First-principles data

compound, symmetry, system, functional, remark, result
TiSi3C4, #160, -, r2SCANh, -, computed direct band gap 2.375 eV
Al6P3As2Sb, #25, lattice parameters set to Ga6P3As2Sb values, GGA-PBEsol, -, computed direct band gap 0.864 eV
Au8Sn, I4/mmm, -, r²SCAN, -, softest optical mode frequency at q = 0 (negative if unstable) 34.84 1/cm
TaMoRu4Rh2, #123, -, HSE, doubtful: it includes the strain energy of another functional's geometry, formation energy per atom -0.29 eV atom⁻¹
wurtzite BeS, P63mc, -, PET-OMAD-S (machine-learned potential), -, average volume per atom 14.2 A^3/atom
W2TaMo3, #99, lattice parameters set to Ti2TaMo3 values, TM, -, electronic DOS in a window of about ±0.2 eV centered on the Fermi energy 0.485 states/eV per atom
Hf2Sn, #139, -, GGA-PBEsol, -, formation energy per atom -0.37 eV atom⁻¹
ZrNbGe2Sb2, #99, -1% (001) biaxial strain, MACE-MPA-0 (machine-learned potential), -, softest optical mode frequency at q = 0 (negative if unstable) 102.7 1/cm